Simulation summary

Within LAK ΔSCF on r2SCAN geometries, an Al atom (bonded to 6 O at 1.76 to 2.17 Å; bonded to the added O; 3.6 Å into the amorphous Al2O3 from the electrode's outer plane) at interstitial O (1.4 Å outside the electrode's outer plane) in a stack of W(110)/amorphous Al₂O₃/W(110) with an excess of 6.2 O atoms nm⁻² (remark: atoms' shifts narrowly missed their lab check; one small model of the interface; the stack has a lower, rebuilt form; the oxide's binding energies are probably too high) is found to have a core-level Al 2p binding energy (from the Fermi level, calibrated to one measured line) of 75.33 eV. Within PBEsol ΔSCF on HSE06 geometries, an added Al atom (bonded to 4 O at 1.74 to 1.85 Å; 1.3 Å into the orthorhombic Hf0.5Zr0.5O2 from the interface) at an O vacancy with 2 Al in place of Hf and Zr beside it (charge 0; 1.1 Å into the orthorhombic Hf0.5Zr0.5O2 from the interface) in a stack of o-Hf₀.₅Zr₀.₅O₂(100) on a-SiO₂ (remark: atoms' shifts narrowly missed their lab check; one small model of the interface; the alloy is an ordered stand-in) is found to have a core-level Al 2p binding energy (from the valence band maximum of orthorhombic Hf0.5Zr0.5O2, calibrated to one measured line) of 72.37 eV. Within PBEsol ΔSCF on r2SCAN geometries, an added Al atom (bonded to 6 O at 1.89 to 2.11 Å; 2.1 Å into the amorphous Al2O3 from the electrode's outer plane) at Al on N's site (2.1 Å into the amorphous Al2O3 from the electrode's outer plane) in a stack of a-Al₂O₃ between two TiN(001) contacts (5.2 extra O/nm²) (remark: atoms' shifts narrowly missed their lab check; one small model of the interface; the stack has a lower, rebuilt form; includes a wider rearrangement of the stack; atoms move off their sites; the oxide's binding energies are probably too high) is found to have a core-level Al 2p binding energy (from the Fermi level, calibrated to one measured line) of 75.37 eV. Within LAK ΔSCF on r2SCAN geometries, an Al atom (bonded to 3 O at 1.85 to 1.90 Å and 1 Ta at 2.71 Å; 2.4 Å into the amorphous Al2O3 from the electrode's outer plane) in a stack of amorphous Al2O3 between TaN(001) electrodes (remark: atoms' shifts narrowly missed their lab check; one small model of the interface; the stack has a lower, rebuilt form; the oxide's binding energies are probably too high) is found to have a core-level Al 2p binding energy (from the Fermi level, calibrated to one measured line) of 74.82 eV.